Computed values

triclinic FeO₆WZn₂ in P1
functional: r2SCAN+U
AFM ordering temperature (T_N): 9.3 K
T_MFA: 12 K
Curie–Weiss temperature: -18 K
magnon bandwidth: 1.9 meV
speed of the fastest magnons: 1.4 km s⁻¹
magnon velocity (minimum): 0.64 km s⁻¹